Relaxed structures from a DFT study of these cases:
- an As dangling bond (backed by one As, one Ga and one In) with O in place of the As near the interface of Al2O3 on As-terminated In0.5Ga0.5As(001)
- an As dangling bond (backed by one As, one Ga and one In) near the interface of Al2O3 on As-terminated In0.5Ga0.5As(001)

They can include metastable forms and reference structures, such as a clean host or a free molecule. Learned potentials proposed many of the starting structures, and made any amorphous part.

A periodic cell (Al58As55Ga24H3In24O82, charge +2), relaxed in r2SCAN:
246
Lattice="11.849 0 0 0 11.7451 0 -0.5169 -0.4714 31.2563" pbc="T T T"
As 7.716 7.035 0.047
As 4.09 4.796 0.215
As 0.528 6.819 0.213
As 1.013 0.734 0.31
As 7.962 2.032 0.262
H 5.205 5.835 0.34
As 10.728 4.98 0.432
O 9.852 10.431 0.865
As 4.034 9.531 1.015
In 6.647 9.05 1.177
In 0.111 2.874 1.52
In 11.242 9.071 1.532
In 5.72 3.016 1.57
Ga 2.414 5.983 1.631
Ga 8.988 -0.002 1.757
Ga 8.942 5.899 1.823
Ga 2.646 11.603 1.873
As 3.866 7.668 2.76
As 4.127 1.497 3.049
As 10.161 1.698 3.104
As 7.334 4.476 3.075
As 1.425 4.408 3.221
As 1.163 10.226 3.216
As 7.44 10.419 3.212
As 10.057 7.503 3.295
In 5.739 6.098 4.402
In 5.676 0.048 4.583
In 11.598 0.14 4.645
Ga 2.843 2.974 4.614
Ga 8.654 2.995 4.598
In 11.626 5.897 4.625
Ga 2.618 8.857 4.6
Ga 8.702 8.93 4.718
As 4.184 4.563 5.968
As 4.07 10.306 6.033
As 1.448 1.535 6.083
As 7.308 1.499 6.056
As 10.005 4.449 6.085
As 1.388 7.344 6.102
As 7.264 7.448 6.067
As 10.071 10.382 6.154
In 5.733 3.031 7.497
In 11.642 2.979 7.54
Ga 2.76 5.886 7.53
Ga 8.628 5.928 7.532
Ga 2.77 0.031 7.555
Ga 8.653 0.054 7.575
In 11.653 8.847 7.583
In 5.661 8.88 7.571
As 4.151 1.52 8.985
As 10.058 1.488 9.006
As 1.403 4.438 9.008
As 7.309 4.46 9.03
As 4.111 7.333 9.008
As 10.012 7.37 9.008
As 1.421 10.303 9.038
As 7.303 10.32 9.029
In 5.729 0.049 10.521
In 11.632 0.009 10.504
Ga 2.76 2.949 10.471
Ga 8.691 2.958 10.456
In 5.661 5.875 10.534
In 11.588 5.864 10.486
Ga 2.748 8.777 10.494
Ga 8.657 8.837 10.509
As 1.382 1.508 11.932
As 1.358 7.3 11.946
As 4.182 10.194 11.915
As 7.358 1.533 11.96
As 10.063 4.334 11.978
As 4.11 4.352 12.007
As 7.299 7.334 11.961
As 10.061 10.277 11.985
Ga 2.78 -0.036 13.255
Ga 8.732 0.082 13.435
Ga 2.646 5.773 13.436
Ga 8.633 5.799 13.376
In -0.194 2.903 13.547
In 5.78 2.944 13.523
In 5.729 8.758 13.536
In 11.617 8.755 13.475
As 4.146 1.324 14.75
As 9.97 7.202 14.848
As 1.452 10.318 14.757
As 7.402 10.353 14.849
As 4.005 7.205 14.855
As 7.32 4.488 15.031
As 10.106 1.429 15.081
As 1.369 4.337 15.091
Ga 2.859 8.92 16.233
Ga 8.739 8.831 16.276
In 5.603 -0.143 16.363
Ga 2.771 2.607 16.353
In -0.139 -0.169 16.546
Ga 8.684 2.983 16.473
In 5.482 5.789 16.518
In 11.504 5.829 16.495
As 0.754 8.039 17.45
As 6.58 7.997 17.508
H 8.419 0.359 17.719
As 2.084 0.63 17.688
As 4.538 3.601 17.694
As 7.311 1.398 17.77
As 4.668 9.626 17.835
As 10.626 9.523 17.854
As 10.004 4.494 18.259
H 1.087 7.796 18.909
Al 3.007 3.916 19.445
O 9.591 -0.294 19.75
O 1.399 4.62 19.803
O 6.857 5.856 19.837
Al -0.164 3.697 19.908
Al 6.898 7.79 19.924
Al 1.567 0.992 20.041
O -0.01 1.906 19.975
Al 8.616 5.659 19.994
Al 7.443 1.7 20.224
O 6.923 9.557 20.223
O 4.499 0.253 20.359
O 8.771 7.433 20.397
Al 10.394 0.994 20.514
O 9.124 2.281 20.541
O 2.762 2.401 20.506
Al 8.327 10.608 20.531
O 3.807 5.092 20.608
O 6.037 2.709 20.742
Al 5.63 10.758 20.698
Al 4.447 1.859 20.829
Al 5.457 5.69 20.902
O 7.127 0.113 20.97
Al 2.115 5.763 21.108
O 5.427 7.457 21.113
O 1.163 -0.2 21.249
O 2.609 7.439 21.483
O 11.143 3.804 21.638
O 8.718 4.895 21.621
O 0.367 6.315 21.696
Al 9.849 8.17 21.666
O -0.299 8.826 21.858
O 9.134 9.797 21.882
Al 9.329 3.266 22.039
Al 4.12 8.239 22.071
O 4.737 9.951 22.079
O 10.513 0.668 22.292
O 6.217 5.057 22.429
Al 0.679 10.336 22.364
O 4.342 2.576 22.538
Al 6.14 3.256 22.488
Al 1.057 7.782 22.473
O 1.975 4.699 22.582
O 7.776 2.497 22.658
Al 0.168 4.914 22.721
Al 2.706 3.174 22.933
Al 7.901 5.824 22.952
O 9.278 7.085 22.99
O 1.937 9.326 23.089
Al 9.752 10.767 23.221
Al 11.404 1.759 23.38
O 1.239 2.335 23.391
Al 4.79 10.885 23.633
O 5.887 0.668 23.722
O 10.093 2.925 23.705
O 4.08 7.628 23.78
O 11.428 10.645 23.825
O 8.48 -0.067 24.005
Al 7.481 1.385 24
O 3.538 0.398 24.196
O 7.088 7.007 24.245
O 1.151 7.281 24.215
O 6.08 3.06 24.334
O 8.287 4.78 24.43
O 11.436 5.088 24.424
O 6.138 9.961 24.447
Al 4.641 1.824 24.477
O 9.074 9.371 24.546
Al 8.823 7.649 24.618
Al 2.557 8.491 24.646
O 3.229 3.192 24.712
Al 5.396 7.101 24.823
Al 9.932 4.202 24.945
O 3.772 9.858 24.929
Al 7.739 10.38 25.003
O -0.063 1.27 25.057
Al 6.654 4.513 25.156
Al 1.499 2.239 25.305
O 5.103 5.398 25.32
Al -0.126 11.312 25.43
Al 0.715 6.084 25.471
O 7.937 1.543 25.797
Al 3.018 11.312 25.751
Al 3.58 4.536 25.87
O 9.653 6.935 25.934
O 2.396 5.775 26
O 1.35 10.584 26.004
Al 5.339 9.758 26.059
O 4.975 1.761 26.287
O 2.46 1.155 26.36
O 0.97 3.489 26.362
O 5.336 8.005 26.363
O 2.231 8.292 26.432
O 9.853 3.343 26.479
O 10.366 -0.093 26.566
Al 9.567 1.543 26.615
O 7.156 10.166 26.655
Al 6.589 2.158 26.768
O 6.804 3.923 26.78
O 4.374 10.915 27.027
O 0.264 6.568 27.192
Al 10.279 7.635 27.399
O 11.18 9.169 27.417
O 3.583 3.703 27.463
Al 1.171 9.409 27.466
Al 3.557 1.89 27.569
Al 2.21 6.829 27.567
Al 1.126 3.473 28.084
Al 5.243 7.462 28.068
Al 10.722 10.771 28.112
Al 9.719 3.572 28.325
O 3.894 6.355 28.256
O 6.663 6.438 28.293
O 8.563 8.303 28.267
Al 7.784 9.879 28.301
O 6.943 1.786 28.412
O 9.442 1.787 28.402
Al 6.764 4.685 28.371
O 0.592 11.002 28.498
O 1.943 1.985 28.716
O 11.37 4.007 28.713
O 1.766 5.116 28.712
O 8.453 4.698 28.81
O 10.211 6.583 28.831
O 1.858 8.296 28.813
Al 4.801 11.045 28.774
O 9.118 10.971 28.82
O 4.494 1.166 28.948
Al 3.656 4.72 28.995
Al -0.046 5.752 28.976
O 4.75 8.921 28.955
Al 8.41 6.676 29.122
O 6.594 10.942 29.117
O 5.448 3.913 29.241
Al 8.081 0.673 29.27
Al 1.686 0.328 29.477
O 3.095 10.833 29.506
Al 5.751 2.182 29.694
Al 3.143 9.045 29.774
